Computed values

Cu on Ru's site at the top of the slip by 1/3[-12-10] on (10-10) in Ru (P63/mmc) was studied in PBEsol on r²SCAN geometries (remark: not checked against measurements; the reference site may not be converged), where its ΔE_seg (site adjacent to the fault plane, nearest position, negative = segregation favored) equals -0.258 eV and its segregation energy at the lowest-energy site near the fault (negative = bound) equals -0.386 eV. C_Si at the ISF on the (111) plane in SiC (#216) (q = 0) was studied in r²SCAN (VASP) (remark: not checked against measurements), where its ΔE_seg (site adjacent to the fault plane, nearest position, negative = segregation favored) equals 0.021 eV, its segregation energy at the lowest-energy site near the fault (negative = bound) equals -0.014 eV and its change in the fault energy per 1% of sites (of the Si sites, estimated for a dilute random solution) equals -0.5 mJ/m².